Simulation summary

Q: What does DFT (PBE) give for CdHgGd (space group No. 194)?
A: The theoretical density is 10.38 g cm⁻³, the average distance from each atom to its closest neighbor is 3.038 angstrom, the lattice parameter a is 4.978 angstrom, the cell parameter along the c axis is 7.012 angstrom and the mean distance d_avg of the 3 nearest atoms from the Cd site is 2.874 angstrom.

Task: estimate the DFT (PBEsol) result for Mn2PCl (space group No. 166) (remark: not the ground state).
Answer: theoretical density 4.700 g cm⁻³, average distance from each atom to its closest neighbor 2.394 angstrom, lattice parameter a 3.578 angstrom, cell parameter along the c axis 16.85 angstrom and mean distance d_avg of the 6 nearest atoms from the Cl site 2.810 angstrom